DFT results

At the detailed balance with unit sticking on r2SCAN+rVV10//rev-vdW-DF2 level, MoBr<sub>4</sub> on Mo(110) (remark: the same calculation in rev-vdW-DF2 missed its lab check on binding energies; some starts fell apart, so it may be short-lived) shows a log10(k<sub>des</sub>/s⁻¹) at 200 °C of -51.6, a log10(k<sub>des</sub>/s⁻¹) at 300 °C of -39.5 and a log10(k<sub>des</sub>/s⁻¹) at 400 °C of -31.0.
According to detailed balance with unit sticking on rev-vdW-DF2, PhEt adsorbed on Ru(0001) (PhEt: ethylbenzene) (remark: this method missed its lab check on binding energies) has a log10(k<sub>des</sub>/s⁻¹) at 200 °C of -9.9, a log10(k<sub>des</sub>/s⁻¹) at 300 °C of -5.0 and a log10(k<sub>des</sub>/s⁻¹) at 400 °C of -1.6.
At the detailed balance with unit sticking on optB88-vdW//rev-vdW-DF2 level, adsorbed CH<sub>3</sub>I on silicon-terminated MoSi<sub>2</sub>(10-11) (hexagonal polymorph) (remark: the same calculation in rev-vdW-DF2 missed its lab check on binding energies) shows a log10(k<sub>des</sub>/s⁻¹) at 200 °C of 9.6, a log10(k<sub>des</sub>/s⁻¹) at 300 °C of 10.5 and a log10(k<sub>des</sub>/s⁻¹) at 400 °C of 11.0.
According to detailed balance with unit sticking on rev-vdW-DF2, atomic F adsorbed on Ni/Si-terminated NiSi(010) (axes b < a < c) (remark: this method missed its lab check on binding energies) has a log10(k<sub>des</sub>/s⁻¹) at 200 °C of -43.1, a log10(k<sub>des</sub>/s⁻¹) at 300 °C of -33.0 and a log10(k<sub>des</sub>/s⁻¹) at 400 °C of -26.0.
According to detailed balance with unit sticking on optB88-vdW//rev-vdW-DF2, the CH3CCN(CH3)CH3 adsorbate on the Al/Ni-terminated NiAl(110) facet (remark: the same calculation in rev-vdW-DF2 missed its lab check on binding energies) has a log10(k<sub>des</sub>/s⁻¹) at 200 °C of -3.4, a log10(k<sub>des</sub>/s⁻¹) at 300 °C of 0.6 and a log10(k<sub>des</sub>/s⁻¹) at 400 °C of 3.5.